DFT results

Task: estimate the ωB97X-D3(BJ) result for the gas-phase protolysis Sn(CH3)2F2 + HF → Sn(CH3)F3 + CH4.
Answer: molar reaction entropy ΔrS at T = 298 K and p = 1 bar -9.0 J/(mol K) and change in zero-point energy on reaction 3.7 kJ mol⁻¹

Task: estimate the ωB97X-D3(BJ) result for gas-phase protolytic ligand exchange between Ti(CH₃)Cl₃ and (CH₃)₃CNH₂ forming Ti((CH₃)₃CNH)(CH₃)Cl₂ and HCl.
Answer: molar reaction entropy ΔrS at T = 298 K and p = 1 bar -18.9 J/(mol K) and change in zero-point energy on reaction -13.5 kJ mol⁻¹

Q: What does ωB97X-D3(BJ) give for the gas-phase ligand exchange NiH(tmeda)Cl + AlH3 → NiH2(tmeda) + AlH2Cl (tmeda: tetramethylethylenediamine) (remark: a ground state's spin is unsure)?
A: The molar reaction entropy ΔrS at T = 298 K and p = 1 bar is -6.2 J/(mol K) and the change in zero-point energy on reaction is 7.2 kJ mol⁻¹.

Q: What does ωB97X-D3(BJ) give for the gas-phase proton-transfer reaction Sn(OH)₂Cl₂ + H₂O → Sn(OH)₃Cl + HCl?
A: The molar reaction entropy ΔrS at T = 298 K and p = 1 bar is 4.0 J/(mol K) and the change in zero-point energy on reaction is -6.7 kJ mol⁻¹.

Task: estimate the ωB97X-D3(BJ) result for the gas-phase abstraction Sc(Me-amd)3 + OH → Sc(CH3NC(CH2)NCH3)(Me-amd)2 + H2O (Me-amd: N,N'-dimethylacetamidinate).
Answer: molar reaction entropy ΔrS at T = 298 K and p = 1 bar 24.1 J/(mol K) and change in zero-point energy on reaction -4.6 kJ mol⁻¹

Task: estimate the ωB97X-D3(BJ) result for the gas-phase protolysis Co(Me-amd)2 + HI → Co(Me-amd)I + HMe-amd (HMe-amd: N,N'-dimethylacetamidine, Me-amd: N,N'-dimethylacetamidinate).
Answer: molar reaction entropy ΔrS at T = 298 K and p = 1 bar 43.5 J/(mol K) and change in zero-point energy on reaction 17.7 kJ mol⁻¹

Task: estimate the ωB97X-D3(BJ) result for the reaction Zr(N(CH₃)₂)4(g) + SiH₄(g) → Zr(N(CH₃)₂)3(SiH₃)(g) + HN(CH₃)₂(g).
Answer: molar reaction entropy ΔrS at T = 298 K and p = 1 bar 22.6 J/(mol K) and change in zero-point energy on reaction 13.9 kJ mol⁻¹

Q: What does ωB97X-D3(BJ) give for the gas-phase abstraction Pt(MeCp)(CH3)3 + Br → Pt(MeCp)(CH2)(CH3)2 + HBr?
A: The molar reaction entropy ΔrS at T = 298 K and p = 1 bar is 28.5 J/(mol K) and the change in zero-point energy on reaction is -20.6 kJ mol⁻¹.

Q: What does ωB97X-D3(BJ) give for the gas-phase formation of PtH₂F₄ and SiH₃F from PtHF₅ and SiH₄ via ligand exchange (remark: a species has a lower, rearranged form)?
A: The molar reaction entropy ΔrS at T = 298 K and p = 1 bar is 14.1 J/(mol K) and the change in zero-point energy on reaction is 7.6 kJ mol⁻¹.

Task: estimate the ωB97X-D3(BJ) result for the SiCl(CH₂)(CH₃)₂ + HCl abstraction channel of the gas-phase Cl + SiCl(CH₃)₃ reaction.
Answer: molar reaction entropy ΔrS at T = 298 K and p = 1 bar 39.5 J/(mol K) and change in zero-point energy on reaction -17.9 kJ mol⁻¹

Task: estimate the ωB97X-D3(BJ) result for the gas-phase oxidative addition Ir(hfac)(CO)2 + SiH2Cl2 → Ir(SiH2Cl)(hfac)Cl(CO)2 (hfac: hexafluoroacetylacetonate).
Answer: molar reaction entropy ΔrS at T = 298 K and p = 1 bar -172.4 J/(mol K) and change in zero-point energy on reaction 2.1 kJ mol⁻¹

Task: estimate the ωB97X-D3(BJ) result for the gas-phase proton-transfer reaction Rh(CH₂CHCH₂)(CO)₂ + CH₃CH₂OH → Rh(CH₃CH₂O)(CO)₂ + CH₃CHCH₂.
Answer: molar reaction entropy ΔrS at T = 298 K and p = 1 bar 11.8 J/(mol K) and change in zero-point energy on reaction -6.1 kJ mol⁻¹

Task: estimate the ωB97X-D3(BJ) result for the gas-phase abstraction Sc(acac)3 + OH → Sc(CH3C(O)CHC(CH2)O)(acac)2 + H2O (acac: acetylacetonate).
Answer: molar reaction entropy ΔrS at T = 298 K and p = 1 bar 17.8 J/(mol K) and change in zero-point energy on reaction -1.5 kJ mol⁻¹

Q: What does ωB97X-D3(BJ) give for the gas-phase protolysis Hf(CH3O)I3 + CH3OH → Hf(CH3O)2I2 + HI?
A: The molar reaction entropy ΔrS at T = 298 K and p = 1 bar is -3.2 J/(mol K) and the change in zero-point energy on reaction is -13.1 kJ mol⁻¹.

Task: estimate the ωB97X-D3(BJ) result for the gas-phase protolysis MoH2(EtCp)2 + N2H4 → MoH2(NH2NH)(EtCp) + EtCpH (EtCpH: 1-ethylcyclopentadiene).
Answer: molar reaction entropy ΔrS at T = 298 K and p = 1 bar 30.4 J/(mol K) and change in zero-point energy on reaction -6.6 kJ mol⁻¹

Task: estimate the ωB97X-D3(BJ) result for the gas-phase protolysis SiH(N(CH3)2)(OH)2 + H2O → Si(N(CH3)2)(OH)3 + H2.
Answer: molar reaction entropy ΔrS at T = 298 K and p = 1 bar -35.0 J/(mol K) and change in zero-point energy on reaction -13.4 kJ mol⁻¹